- pair of neutral Ni and Zr atoms in vacuum, lowest-lying state found, unrestricted orbitals: scalar-relativistic MP2 (remark: unlike r2SCAN's) 2M_S at R = 1.6 Å 0.00
- pair of neutral Ca and In atoms in vacuum, lowest-lying state found, unrestricted orbitals: scalar-relativistic LDA (remark: unlike r2SCAN's) 2M_S at R = 0.5 Å 1, 2M_S at R = 1.2 Å 1, 2M_S at R = 1.5 Å 1
- pair of neutral He and Ru atoms in vacuum, lowest-lying state found, unrestricted orbitals: scalar-relativistic LDA (remark: unlike r2SCAN's) 2M_S at R = 0.125 Å 0.00, 2M_S at R = 0.15 Å 0.00, 2M_S at R = 1.8 Å 2
- an isolated pair of neutral Y and Zr atoms, lowest electronic state found, spin-unrestricted: scalar-relativistic Hartree-Fock (remark: unlike r2SCAN's) 2M_S at R = 1.1 Å 3, 2M_S at R = 1.6 Å 5, 2M_S at R = 2 Å 7, 2M_S at R = 2.2 Å 7
- an isolated pair of neutral Li and Au atoms, lowest electronic state found, spin-unrestricted: scalar-relativistic Hartree-Fock (remark: unlike r2SCAN's) 2M_S at R = 0.35 Å 2, 2M_S at R = 0.8 Å 2, 2M_S at R = 0.9 Å 2
- an isolated pair of neutral Si and Pt atoms, lowest electronic state found, spin-unrestricted: scalar-relativistic r2SCAN 2M_S at R = 0.25 Å 2, 2M_S at R = 0.3 Å 2, 2M_S at R = 0.35 Å 2, 2M_S at R = 0.4 Å 2, 2M_S at R = 0.45 Å 2, 2M_S at R = 0.5 Å 2
- pair of neutral Ne and Br atoms in vacuum, lowest-lying state found, unrestricted orbitals: scalar-relativistic r2SCAN 2M_S at R = 0.45 Å 1, 2M_S at R = 0.5 Å 1, 2M_S at R = 0.6 Å 1, 2M_S at R = 0.7 Å 1, 2M_S at R = 0.8 Å 1, 2M_S at R = 0.9 Å 1
- pair of neutral Ru and Pd atoms in vacuum, lowest-lying state found, unrestricted orbitals: scalar-relativistic r2SCAN 2M_S at R = 0.35 Å 4, 2M_S at R = 0.4 Å 2, 2M_S at R = 0.45 Å 2, 2M_S at R = 0.5 Å 4, 2M_S at R = 0.7 Å 2, 2M_S at R = 0.8 Å 2